DFT results

hafnium titanate (Pmn2_1) was studied in DFT-PBEsol, where its a equals 3.891 angstrom, its cell length b equals 6.221 angstrom, its cell parameter along the c axis equals 9.234 angstrom, its D_calc equals 4.314 g/cm^3, its average nearest-neighbor distance equals 1.884 angstrom and its closest atom–atom distance equals 1.788 angstrom. When HfTiO4 (Pbcn) is measured, the density is 7.21 g/cm³.

Ga on the Sn site (next to 1 Ge and 3 Sn) in GeSn3 (P2/m) (with 16.7% gallium) was studied in DFT (LDA), where its a equals 7.539 angstrom, its cell length b equals 4.333 angstrom, its cell parameter along the c axis equals 7.583 angstrom, its ⟨d⟩ from the doped site to its 4 NNs equals 2.578 angstrom and its relative change in mean atomic volume equals -5.676 %.

Within DFT-PBE, Nb on the W site (site 2 of 2) in tungsten mononitride (P6_3/mmc) (1 out of 16) is found to have an a of 2.861 angstrom, a cell parameter along the c axis of 11.63 angstrom, a ⟨d⟩ from the doped site to its 6 NNs of 2.258 angstrom and a relative change in mean atomic volume of 0.305 %.

As substituting for Te in GaGeTe (R-3m) (25% As) was studied in PBE+D3(BJ), where its a equals 4.040 angstrom, its cell parameter along the c axis equals 33.43 angstrom, its ⟨d⟩ from the doped site to its 3 NNs equals 2.465 angstrom and its relative change in mean atomic volume equals -4.807 %.